{"compound": "Sr2LaGa11O20", "space_group": "Cm", "method": "r2SCAN", "nearest-neighbour Ga–O distance [Å]": 1.81, "nearest-neighbour La–O distance [Å]": 2.33, "nearest-neighbour Sr–O distance [Å]": 2.44}
{"compound": "IrGa3", "space_group": "Imm2", "method": "r2SCAN", "nearest-neighbour Ir–Ga distance [Å]": 2.53, "Ga–Ga nearest-neighbor distance [Å]": 2.58}
{"compound": "KNa2CuF8", "space_group": "P-1", "method": "r2SCAN", "nearest-neighbour Cu–F distance [Å]": 1.76, "F–F nearest-neighbor distance [Å]": 1.97, "nearest-neighbour Na–F distance [Å]": 2.25, "nearest-neighbour K–F distance [Å]": 2.78}
{"compound": "Cs2Au2SeS", "space_group": "Amm2", "method": "r2SCAN+rVV10", "nearest-neighbour Au–S distance [Å]": 2.32, "nearest-neighbour Au–Se distance [Å]": 2.43, "nearest-neighbour Cs–S distance [Å]": 3.56, "nearest-neighbour Cs–Se distance [Å]": 3.56}